Simulation summary

Crystal & Space group & Functional & Ionisation energy of a free-standing layer [eV] & Work function difference ΔΦ between the two faces of a free-standing layer [eV] & Calculated bulk-to-monolayer band-gap widening [eV] & 2D magnetization M$_{2D}$ of a freestanding layer [μB per nm²] & Exfoliation energy normalised by in-plane area [meV/Å²] \\
\hline
RbKCl & R3m, #160 & r²SCAN+rVV10 & 2.88 & 0.12 & 0.00 & 0 & 27.8 \\
TaNCl & Pmmn, #59 & r²SCAN+rVV10 & 4.75 & 0.00 & 0.00 & 0 & 16.2 \\
LaHBr & R-3m, #166 & r²SCAN+rVV10 & 3.61 & 0.00 & 0.00 & 0 & 12.8 \\
Ta$_{2}$Te & P4/nmm, #129 & r²SCAN+rVV10 & 3.79 & 0.00 & 0.00 & 0 & 32.3 \\
Sc2OCl & P-3m1 & r²SCAN+rVV10 & 3.93 & 0.00 & 0.00 & 0 & 17.2 \\